First-principles data

compound & symmetry & case & method & result \\
\hline
Pd$_2$YGe$_2$ & #139 & - & r²SCAN & u$_{rms}$,∥c(Y, 298 K) 0.095 angstrom; u$_{rms}$,⊥c(Y, 298 K) 0.089 angstrom; u$_{rms}$,∥c(Pd, 298 K) 0.103 angstrom; u$_{rms}$,⊥c(Pd, 298 K) 0.096 angstrom; u$_{rms}$,∥c(Ge, 298 K) 0.087 angstrom; u$_{rms}$,⊥c(Ge, 298 K) 0.093 angstrom \\
Ba3Si6O9N4 & P3 & at 300 K & r²SCAN & phononic part of the thermal conductivity for heat flow along the crystallographic a axis 3.7 W/mK; LTC along the b-axis 3.7 W/mK; lattice thermal conductivity along the c axis 2.6 W/mK \\
VMn$_2$Se$_4$ & #12 & - & r²SCAN & r.m.s. amplitude of vibration of manganese parallel to the a axis at 298 K 0.100 angstrom; u$_{rms}$(Mn) along b at 298 K 0.109 angstrom; u$_{rms}$,∥c(Mn, 298 K) 0.095 angstrom; r.m.s. amplitude of vibration of vanadium parallel to the a axis at 298 K 0.092 angstrom; u$_{rms}$(V) along b at 298 K 0.094 angstrom; u$_{rms}$,∥c(V, 298 K) 0.101 angstrom \\
InAlS3 & Cmc21 & at 300 K & r2SCAN+rVV10 & median speed of heat-carrying phonons along the lowest-κ direction 1.7 km/s; median τ$_{ph}$ (heat carriers, lowest-κ direction) 61 ps \\